First-principles data

Q: What does PBE0-D3(BJ) give for gaseous LaCl2(NHMe)?
A: The La-L bond length (L bound through Cl) is 2.622 Å, the La-L bond length (L bound through N) is 2.198 Å, the IAO partial charge of the central La atom is 1.19 e and the net Bader charge on the La center is 2.07 e.

Task: estimate the ωB97X-D3(BJ) result for gaseous LaCl2(NHMe)⁻ (doublet, anion of: dichloro(methylamido)lanthanum).
Answer: La(center)–Cl(ligand) distance 2.690 Å, r(La-N) 2.300 Å, angle subtended at La by two Cl atoms 118 deg, θ_min(Cl–La–N) 108 deg and largest angle subtended at La by Cl and N 110 deg

Q: What does PBE0-D3(BJ) give for gaseous LaCl2?
A: The La-L bond length (L bound through Cl) is 2.543 Å, the IAO partial charge of the central La atom is 0.72 e and the net Bader charge on the La center is 1.41 e.